Calculated properties

With r²SCAN + spin-orbit coupling, we obtain for KPt₂S₃ in R-3m, rhombohedral (remark: The undoped crystal's own electrons and holes change the coefficient by 10 μV/K or more up to 10¹⁸ per cm³ at 900 K, and the second set's often at heavier doping and lower temperature too. Those values hang on the gap, and on giving electrons and holes the same relaxation time. r2SCAN usually makes a gap too narrow. HSE06 gives these bands a gap of 2.03 eV) a undoped carriers of each sign (900 K) of 1.3e+17 per cm³. Calculations on MnZrSe₄ in C2/m, monoclinic (temp. 600 K) with r²SCAN+rVV10 (remark: metallic, and in good metals electrons carry most of the heat; the lattice part leaves out scattering by electrons, so may be too high) yield a lattice thermal conductivity of 2.0 W/(m K), an isotopically pure lattice thermal conductivity of 2.0 W/(m K), a lattice thermal conductivity in 100 nm grains of 1.6 W/(m K), a lattice thermal diffusivity of 1.2 mm²/s, an isochoric heat capacity of 1.74 MJ/(m³ K) and a heat capacity weighted anharmonic linewidth percent of frequency of 5.5. With DFT-r2SCAN, we obtain for BaIr2In9 in P6/mmm a highest phonon energy of 32 meV. Calculations on perovskite CaZrS3 in Pnma (at 300 K) with DFT-r2SCAN yield a lattice thermal conductivity within one 100 nm grain (a) of 1.7 W/(m K), a lattice thermal conductivity within one 100 nm grain (b) of 1.7 W/(m K) and a lattice thermal conductivity within one 100 nm grain (c) of 1.5 W/(m K). Measurements on ThPt (Cmcm) find a superconducting temperature of 0.44 K (B_f). With PBEsol + spin-orbit coupling, we obtain for ThPt in Cmcm an electron phonon coupling lambda of 0.35, a three lowest branches share of lambda of 50 %, a superconducting temperature of 0.00 K, a superconducting temperature anisotropic of 0.00 K, a Sommerfeld coefficient with phonon enhancement of 4.2 mJ/(K² mol of formula units) and a states of both spins at Fermi level of 0.66 per eV per atom. Calculations on ZnInGaSeS₃ in P1, triclinic with DFT-r2SCAN yield a mean phonon frequency (Zn) of 144 cm-1, a mean phonon frequency (In) of 126 cm-1, a mean phonon frequency (Ga) of 182 cm-1, a mean phonon frequency (Se) of 155 cm-1 and a mean phonon frequency (S) of 257 cm-1. Calculations on Cu₂HgSnTe₂Se₂ in C2, monoclinic (temp. 300 K) with r²SCAN+rVV10 yield a frequency below which heat is carried (50%) of 21 cm-1 and a frequency below which heat is carried (90%) of 76 cm-1. Calculations on DySBr in Pmmn (at 300 K) with r²SCAN+rVV10 yield a frequency below which heat is carried in 100 nm grains (50%) of 58 cm-1 and a frequency below which heat is carried in 100 nm grains (90%) of 225 cm-1. With r²SCAN+rVV10 and r²SCAN, we obtain for ordered CuIn₀.₅Ga₀.₅Te₂ in I-4, tetragonal an electron Frohlich coupling of 0.084, an electron polaron binding of 1.8 meV, an electron polaron mass of 0.067 m_e, a hole Frohlich coupling of 0.205, a hole polaron binding of 4.5 meV and a mean longitudinal polar phonon of 22 meV. Calculations on MnGa₂TeO₈ in Cmmm, orthorhombic with r²SCAN+U and HSE06 yield a strongest infrared line of 451 cm-1, a strongest infrared line's intensity of 3907 km/mol, a total infrared intensity of 11110 km/mol and a highest polar longitudinal frequency of 825 cm-1. Calculations on ZnMnCr₄Te₈ in F-43m, cubic with r²SCAN+rVV10 yield a mean phonon frequency of 146 cm-1, a Debye temperature of the mean phonon frequency of 280 K, a widest phonon gap of 21 cm-1, a zero point energy of 27.1 meV/atom and an isochoric specific heat at 298 K of 0.247 J/(g K). With r²SCAN+rVV10, we obtain for CdBeTe₂ in Pmc2₁, orthorhombic (temp. 300 K) a frequency below which heat is carried in 100 nm grains (50%) of 48 cm-1 and a frequency below which heat is carried in 100 nm grains (90%) of 114 cm-1.